DFT results

An H atom (neighbours Ga at 1.80 Å (which has 4 O), In at 1.94 Å (4 O); nearest O at 2.44 and 2.56 Å) at interstitial H (charge -1; as H on metal; nearest metals Ga at 1.8 Å, In at 1.9 Å, Ga at 2.6 Å, In at 2.8 Å and Zn at 3.5 Å) in amorphous InGaZnO4 (cooled at 3 K/ps) was studied in LAK on r²SCAN geometries (remark: such values missed their lab check, which had only other elements; a learned potential made the glass; usually not the lowest form at this charge; includes a lasting rearrangement of the glass), where its quadrupole coupling C_Q of ²H equals -0.033 MHz and its field-gradient asymmetry η equals 0.78.

a shorted capacitor of monoclinic (P21/c) ZrO2 (001) between Ta-ended TaN(111) electrodes (8 cation planes thick, clamped to the polar phase's lattice, twofold axis a along the polar phase's long axis, rock-salt TaN strained to fit the film, abrupt single-domain model) was studied in TASK on r²SCAN+rVV10 geometries (remark: not checked against measurements), where its out-of-plane electric field in the film (magnitude) equals 0.0 MV/cm.